Calculated properties

| Crystal | Symmetry | System | Method | Remark | Result |
|---|---|---|---|---|---|
| the reaction Al(CH3)2Cl* → Al(CH3)2* + Cl* on Al/Co-terminated CoAl(110) precovered with 6.6 CH3 per nm² | - | 0.91 nm² cell | harmonic transition-state theory on optB88-vdW//rev-vdW-DF2 | the same calculation in rev-vdW-DF2 missed its lab check on clean surfaces' barriers; the layer rearranges into a higher form than its reference, and a lower one may exist; an adsorbed state may be short-lived; the barrier may be too high, as the path starts above the reactants' lowest state; the saddle has no imaginary mode on a rigid slab | log10 of the forward rate constant in s⁻¹ at 200 °C 4.7; log10 of the forward rate constant in s⁻¹ at 300 °C 6.1; log10 of the forward rate constant in s⁻¹ at 400 °C 7.1; log10 of the reverse rate constant in s⁻¹ at 300 °C, per site at unit coverages 5.7 |
| titanium(IV) carbide (TiC) | Fm-3m, #225 | point defect Fe_C | RPBE on r²SCAN geometries | not checked against measurements | defect formation energy of dissolved Fe, carbon chemical potential from diamond, Fe from its bulk 4.44 eV |
| clean AlN(0001)-(2×2) surface with Al adatoms | - | reaction AlCl3(g) → AlCl2* + Cl* (dissociative adsorption; AlCl2 goes to the Al adatom and Cl to the Al rest atom) at an adatom and the nearest rest atom (bare Al and bare Al), 1.00 nm² surface cell | transition-state theory on RPBE//r²SCAN+rVV10 | r2SCAN+rVV10 missed its lab check on barriers; a barrierless path may exist; a lower path may exist; one fragment hasn't reached its own site; the saddle may be that of another motion | log10[k(1100 °C)/s⁻¹], starting from the adsorbed state 11.3; log10[k(1350 °C)/s⁻¹], starting from the adsorbed state 11.6; log10[k(1600 °C)/s⁻¹], starting from the adsorbed state 11.8 |
| thermal ALD of Rh on Rh(211) from Rh(CH2CHCHCH2)Cp, then O3 | - | doses: 10 Pa for 2 s then 100 Pa for 10 s, with 5 s purges | a mean-field microkinetic model on RPBE//rev-vdW-DF2 (worse than guessing on published processes) | this model missed its lab check; every site acts as a step edge in the model; the precursor already loosens a ligand as it lands; the model has no sink for the precursor's carbon, so any that stays limits growth; crowding rests on a rough rule; saturation is unsure, as dense layers rebuild the surface; self-limited growth; the outcome rests on a by-product's vapour pressure, which is very unsure | net growth per cycle (GPC) of Rh at 400 °C 0.17 atoms/nm² |
| amorphous mixed oxide of indium, gallium and zinc in the atomic proportions 2:1:3 | - | O atom (bonded to 2 In, 1 Ga and 1 Zn; 2.90 Å from the defect) at an O vacancy (charge 0; the missing O was bonded to 2 In and 2 Zn; nearest metals In at 1.6 Å, Zn at 1.8 Å, In at 2.3 Å, Zn at 2.5 Å and Zn at 3.4 Å) | LAK on r²SCAN geometries | such values missed their lab check; a learned potential made the glass | oxygen-17 quadrupolar coupling C_Q 1.63 MHz |
| reaction Ni(EtCp)2(g) + 28 H2O(g) → Ni(s) + 14 CO2(g) + 37 H2(g) | - | - | RPBE//rev-vdW-DF2 | this method missed its lab check, putting depositions too far uphill | ZPE-uncorrected reaction energy (electronic energies only) 11.26 eV; ΔG at 200 °C with each gas at 1 bar -6.28 eV; ΔG at 300 °C with each gas at 1 bar -8.57 eV; ΔG at 400 °C with each gas at 1 bar -10.97 eV |
| α-Al2O3 | R-3c | Ga on Al's site next to Zn on Al's site, charge +1, spin 1, about C1 symmetry, nucleus: Ga with 6 O at 1.88 to 2.08 Å, part of the defect, 4.92 Å from the atom with the most spin | r²SCAN on HSE06 geometries | HSE06, which gave the structure, may spread the hole too far | nuclear quadrupole coupling constant (NQCC) of gallium-69 13.2 MHz; Voronoi atomic spin population ρ -0.001 electrons |
| am-Ta2O5 with a surface OH concentration of 4.7 per nm² | - | surface O atom (bonded to Ta, and to Si of the adsorbate; accepting an H bond from O; 1.1 Å below the adsorbate-free surface's top heavy atom) beside reacted SiH2Cl2 (split into ClH2Si (on O) and Cl (on Ta)), at a coverage of 0.79/nm² | HSE06 ΔSCF on r²SCAN+rVV10 geometries | its lab check passed, but had no case like this; one small patch, and a learned potential made the glass; the surface is metastable, as it has a lower form; other products may be lower | BE(O 1s) relative to E_vac of the surface prior to adsorption (single-line experimental calibration) 535.75 eV; oxygen 1s core-electron binding energy shift (ΔCEBE) from the same level in the substrate 0.44 eV |
| amorphous oxide of In and Ga in the atomic ratio 1:5 | - | Ga atom (bonded to 5 O; 3.16 Å from the defect) at an O vacancy holding one H (charge +1; as H on metal; the missing O was bonded to 3 Ga; nearest metals Ga at 1.5 Å, Ga at 1.9 Å, Ga at 3.4 Å, Ga at 3.6 Å and Ga at 3.6 Å) | DFT (r2SCAN) | such values missed their lab check; a learned potential made the glass; includes a lasting rearrangement of the glass; the sign means little, as η is near 1 | ⁷¹Ga quadrupole coupling C_Q (eQV_zz/h) -15.1 MHz; quadrupole asymmetry parameter η 0.97 |
| reaction Sc(cyclo[CCHCHCHCH])* → Sc* + cyclo[CCHCHCHCH]* on Sc/Si-terminated ScSi(010) (axes c < a < b) | - | - | harmonic transition-state theory on rev-vdW-DF2 | this method missed its lab check on barriers; the saddle has no imaginary mode on a rigid slab; DFT didn't follow the whole path | log10 of the forward rate constant in s⁻¹ at 200 °C -5.9; log10 of the forward rate constant in s⁻¹ at 300 °C -2.7; log10 of the forward rate constant in s⁻¹ at 400 °C -0.4; log10 of the reverse rate constant in s⁻¹ at 300 °C, per site at unit coverages 9.4 |
| amorphous oxide of In and Zn in the atomic ratio 1:1 | - | In atom (bonded to 4 O; to 5 O without the defect; 2.17 Å from the defect) at an O vacancy (charge +2; the missing O was bonded to 1 In and 2 Zn; nearest metals Zn at 2.0 Å, Zn at 2.1 Å, In at 2.2 Å, Zn at 3.4 Å and Zn at 3.6 Å) | LAK on r²SCAN geometries | such values missed their lab check, which had only other elements; a learned potential made the glass | ¹¹⁵In NMR quadrupolar coupling parameter C_Q 287 MHz |
| the reaction CCHCHCHO* → CCHCHCO* + H* on Pt(111) | - | - | RPBE//rev-vdW-DF2 | not checked against measurements | ΔE_rxn (species adsorbed separately) -0.77 eV |
| amorphous oxide of Ga and Zn in the atomic ratio 2:1 | - | O atom (bonded to 3 Ga; 2.70 Å from the defect) at interstitial H (charge -1; as H on metal; nearest metals Ga at 1.6 Å, Zn at 1.8 Å, Ga at 3.0 Å, Ga at 3.1 Å and Ga at 3.2 Å) | LAK on r²SCAN geometries | such values missed their lab check; a learned potential made the glass; usually not the lowest form at this charge; includes a lasting rearrangement of the glass | oxygen-17 quadrupolar coupling C_Q 6.46 MHz |
| polar orthorhombic (Pca21) ZrO2 with Zn on 6.25% of the cation sites and Mo on 6.25% of the cation sites | - | zero pressure, single Zr28Zn2Mo2O64 SQS realization, lowest switching path found with all atoms free to move independently, 32 f.u. | DFT (LDA) | not checked against measurements; the saddle is unconfirmed; its saddle is one of uniform reversal | energy barrier for polarization reversal 14.1 meV per formula unit |
| gaseous CoH(cod) | - | name: (1,5-cyclooctadiene)hydridocobalt | G0W0@ωB97X-D3(BJ)//ωB97X-D3(BJ) | not checked against measurements; a ground state's spin is unsure | binding energy of the occupied level numbered 31 from the HOMO, degenerate sets counted once 24.9 eV; binding energy of the occupied level numbered 32 from the HOMO, degenerate sets counted once 26.4 eV |
| clean NiAl(110) surface with an adsorbed Mg_2 cluster | - | lowest-lying isomer found, unreacted with the support | RPBE | the same calculation in r2SCAN+rVV10 missed its lab check | Eb/n relative to isolated adatoms (positive = attractive) 0.01 eV; dissociation energy for loss of one atom as an isolated adatom 0.02 eV; formation energy per metal atom (reference: bulk metal) -0.03 eV; average energy per atom needed to remove all atoms of the cluster from the surface to vacuum as free atoms 1.37 eV |
| (101) surface of α-cristobalite SiO2 with 4.9 Q³ silanols/nm² | - | band of the C-C stretch of CH bonded to two C and Ru (the lower in wavenumber of 2 such; one mode per cell) at the reacting site before the step O-Ru(C5H5)* + H2O + H2O → O-Ru(OH)* + CpH + H2O (earlier: RuCp2 binds at O-H and loses Cp as CpH), cell area 1.6 nm² | rev-vdW-DF2 | not checked against measurements | infrared intensity I⊥ (per cell, field perpendicular to the surface plane) 5.1 km/mol |
| amorphous oxide of In and Ga in the atomic ratio 2:1 | - | O atom (bonded to 3 In and 1 Ga; 2.95 Å from the defect) at an O vacancy holding one H (charge -1; as H on metal; the missing O was bonded to 4 In; nearest metals In at 2.0 Å, In at 2.2 Å, In at 2.4 Å, In at 2.6 Å and Ga at 3.4 Å) | DFT (r2SCAN) | such values missed their lab check; a learned potential made the glass; it may ionize in a larger cell; metals trap two of the electrons, and in HSE06 such forms are almost never as stable as charge +1; includes a lasting rearrangement of the glass | oxygen-17 quadrupolar coupling C_Q 3.42 MHz; quadrupole asymmetry parameter η 0.58 |
| pristine GaAs (110) facet | - | Cl atom (bonded to B; Cl-B 1.80 Å) of intact adsorbed BCl3, at a coverage of 0.74/nm² | HSE06 ΔSCF on r²SCAN+rVV10 geometries | not checked against measurements | Cl 2p3/2 binding energy minus that of Cl bonded to B in gaseous BCl3 -2.80 eV |
| cubic yttrium sesquioxide | - | (H_i + H_i) complex, charge -1, spin 1/2, about C3 symmetry, nucleus: Y with 6 O at 2.25 to 2.34 Å, 4.44 Å from the atom with the most spin, mean of 3 alike | r²SCAN on HSE06 geometries | this charge is never the stable one; the isotropic part lacks core polarization | ⁸⁹Y isotropic hyperfine coupling constant -2.03 MHz; axial component b of the ⁸⁹Y hyperfine tensor (where A∥ = a + 2b) -0.24 MHz |
| the gas-phase reaction MoO2(acac)2 + SiH3NHSiH3 → MoO(N(SiH3)2)(acac)2(OH) | - | second reactant: a molecular model of an imide bridge; surface modeled: silicon nitride; acac: acetylacetonate | transition-state theory with Eckart tunneling on r²SCAN-D4//ωB97X-D3(BJ) | not checked against measurements; part of the path wasn't followed, so the barrier may be higher | log10 k at 100 °C (high-pressure limit, k in cm³ molecule⁻¹ s⁻¹) -30.1; log10 k at 200 °C (high-pressure limit, k in cm³ molecule⁻¹ s⁻¹) -27.4; log10 k at 300 °C (high-pressure limit, k in cm³ molecule⁻¹ s⁻¹) -25.5; log10 k at 400 °C (high-pressure limit, k in cm³ molecule⁻¹ s⁻¹) -24.1 |
| hafnium(IV) oxide (HfO2) | Pca2_1, #29 | point defect C_O, at the O site with 3 Hf neighbors (average distance 2.10 Å), spin moment 1 μB in the +1 charge state and 0 μB in the 0 charge state, with the +1 charge state in a metastable structure | hybrid DFT (HSE06) | such barriers missed their lab check, and real ones can be far lower | electron capture barrier Eb (classical, CCD, initial charge state q = +1) 1.10 eV; non-radiative electron-capture barrier by Marcus theory, starting from charge state +1 0.79 eV; nonradiative hole capture barrier in the Marcus approximation, charge state 0 before capture 0.79 eV |
| amorphous oxide of Ga and Zn in the atomic ratio 1:5 | - | O atom (neighbours Ga at 1.87 Å (which has 4 O), Zn at 1.96 Å (4 O), Zn at 2.02 Å (3 O), Zn at 2.26 Å (4 O); 2.62 Å from the defect) at an O vacancy (charge 0; the missing O was bonded to 1 Ga and 2 Zn; nearest metals Ga at 1.5 Å, Zn at 1.5 Å, Zn at 1.8 Å, Ga at 3.1 Å and Zn at 3.2 Å) | DFT (r2SCAN) | not checked against measurements; a learned potential made the glass; with the core hole its sign may differ | O 1s XPS binding energy shift (initial-state approximation) referenced to the mean of all O sites in the defect-free film 0.21 eV; initial-state O 1s core-level binding energy shift relative to the same atom in the defect-free structure 0.21 eV |
| bare anatase TiO2(101) | - | C atom (bonded to H and 2 C; one of 5 alike) of intact adsorbed aniline, coverage 0.86 per nm² | r²SCAN ΔSCF on r²SCAN+rVV10 geometries | - | BE(C 1s) relative to E_vac of the surface prior to adsorption (single-line experimental calibration) 290.02 eV |